crystal & symmetry & system & method & remark & calculated band gap [eV] & experiment \\
\hline
Ba2Sb2Se5 & P21/c & - & GW (G₀W₀@r²SCAN) & - & 1.91 & - \\
ScCsGeBr₆ & P312 & pressure: 1 GPa & PBEsol & - & 2.60 & - \\
ordered CsAlSe₀.₅S₁.₅ & Pm & - & vdW-DF-cx & - & 3.10 & - \\
ordered In₀.₅Al₀.₅N & R3̄m & pressure: 2.5 GPa & r2SCAN & - & 2.60 & In0.5Al0.5N (alloy, wurtzite, P63mc): optical gap = 2.56 eV (film, sputtered on sapphire, degenerate n-type 10^20-10^21 cm-3, Burstein-Moss shifted) \\
AuCs₂Cl & Cmcm & (001) biaxial strain, ε = +1.2% & r2SCAN & - & 0.90 & - \\
GaZnMn & P4/nmm & - & PBEsol+DMFT & - & 0.00 & - \\
Cs2SeN2 & R-3m & - & DD-r²SCANH & - & 2.52 & - \\
ordered K₀.₅Na₀.₅MgSi₂O₅F & C2/m & - & HSE06 & - & 7.27 & - \\
PdPt₃ & Cmmm & in the Pt₃Cu lattice & HSE06 & - & 0.00 & - \\
Ge₃Si₆C & Cm & -3% strain applied along the [001] axis & BLYP & - & 0.15 & - \\
Cu2Sc2STe3 & C2 & +1.5% biaxial strain in the (100) plane & HSE06 & - & 0.50 & - \\
MgSO4 & I41/amd & - & HSE06 & - & 7.95 & - \\
rubidium tellurate & I4/mmm & - & PBEsol & doubtful: two programs disagree under PBEsol & 1.02 & - \\
CrVO₂ & R3̄m & in the VMoO₂ lattice & PBEsol & - & 0.00 & - \\
ZnIr₂V & P4/mmm & (001) biaxial strain, ε = +1% & r²SCAN+rVV10 & - & 0.00 & - \\
HfRb₂BrI₅ & I4mm & - & HSE06 & - & 3.02 & - \\